Simulation summary

RPBE on rescaled r2SCAN geometries predicts that H_{i} in Ta2AlC (P63/mmc, #194) (P_H2 = 1 bar, solid solution only, compounds not considered) (remark: not checked against measurements) has a log10 of the solubility in H atoms per host atom (100 °C) of -10.6, a log10 of the solubility in H atoms per host atom (400 °C) of -7.5 and a log10 of the solubility in H atoms per host atom (800 °C) of -5.9.
r2SCAN+rVV10 on rescaled r2SCAN geometries gives H_{i} in tungsten carbide (P-6m2, #187) (P_H2 = 1 bar, solid solution only, compounds not considered) (remark: not checked against measurements) a log10 of the solubility in H atoms per host atom (100 °C) of -12.6, a log10 of the solubility in H atoms per host atom (400 °C) of -8.7 and a log10 of the solubility in H atoms per host atom (800 °C) of -6.8.
PBEsol on rescaled r2SCAN geometries gives H_{i} in molybdenum mononitride (Pnma, #62) (P_H2 = 1 bar, solid solution only, compounds not considered) (remark: not checked against measurements; the defect's cell may have distorted, which slightly raises its energy) a log10 of the solubility in H atoms per host atom (100 °C) of -30.1, a log10 of the solubility in H atoms per host atom (400 °C) of -18.3 and a log10 of the solubility in H atoms per host atom (800 °C) of -12.9.
r2SCAN+rVV10 on rescaled r2SCAN geometries gives H_{i} in titanium monosilicide (Pnma, #62) (P_H2 = 1 bar, solid solution only, compounds not considered) (remark: not checked against measurements) a log10 of the solubility in H atoms per host atom (100 °C) of -6.0, a log10 of the solubility in H atoms per host atom (400 °C) of -5.0 and a log10 of the solubility in H atoms per host atom (800 °C) of -4.5.